Simulation summary

crystal  symmetry  method  remark  formation energy [eV atom⁻¹]  experiment
LiAlO2 (lithium aluminum oxide)  Pna21, #33  SevenNet-l3i5 (machine-learned potential)  -  -2.75  LiAlO2 (phase not stated): formation enthalpy -3.0799 eV/atom (298 K)
Fe2 Mn1  P-3m1, #164  PET-OMat-S (machine-learned potential)  -  0.06  -
Hf1 Mg1 O12 Sc6  C2, #5  LDA  doubtful: it includes the strain energy of another functional's geometry  -3.60  -
Ge1 O8 Si1 Sn2  P1, #1  PBEsol  -  -1.76  -
Ga1 In1 Se3  R3m, #160  LDA  doubtful: it includes the strain energy of another functional's geometry  -0.52  -
Ge1 Sb2 Se2 Te2  R3m, #160  LDA  -  -0.17  -
Ag1 Au2 Cu1 Na12 O8  Amm2, #38  MACE-MPA-0 (machine-learned potential)  -  -1.18  -
Ge3 Si1  C2/m, #12  MACE-MPA-0 (machine-learned potential)  -  0.01  -